Calculated properties

[r²SCAN+rVV10] hydroxylated α-cristobalite SiO2(101) (single silanols, 4.9 OH/nm²), band of the O-H stretch of weakly hydrogen-bonded OH bonded to Si (2 modes per cell) at the reacting site before the step O-HfCl3* + N2H4 → O-HfCl2(NHNH2)* + HCl (earlier: HfCl4 binds at O-H and loses Cl as HCl), 1.6 nm² cell: mean length of the stretching bonds = 0.963 Å, Cartesian force constant between the bond's two atoms (along the bond) = 49.1 eV/Å², hydrogen-bond length from H to Cl or O = 2.54 Å